Simulation summary

## interstitial-type In defect near the boundary of non-crystalline Al2O3 on non-crystalline InGaZn4O7, 1.6 Å into the amorphous InGaZn4O7 from interface 2, bonded to 5 O at charge +3, bonded to 4 O + 1 Zn at charge +1
HSE06 results
remark: one site in one model; a metastable level; the glass itself may hold the carrier; includes a wider rearrangement of the stack; the defect moves or rebonds away from this site; not converged with the cell's size; this method missed its lab check
transition level above valence band of amorphous InGaZn4O7 (+2/+1): 2.22 eV
transition level below conduction band of amorphous InGaZn4O7 (+2/+1): 0.25 eV
transition level above valence band of amorphous Al2O3 (+2/+1): 2.37 eV
transition level below conduction band of amorphous Al2O3 (+2/+1): 3.07 eV